Simulation summary

Task: estimate the TASK result for interstitial H near the Si(110)/SiO2 interface (5.2 Å inside a-SiO2 from interface 2, coordinated by 1 O (q = +1) or 1 Si (q = -1)) (remark: one site in one model; shallow levels aren't counted; its depth differs with its charge).
Answer: stable charge with the Fermi level at the VBM of Si 1 e and stable charge with the Fermi level at the CBM of Si -1 e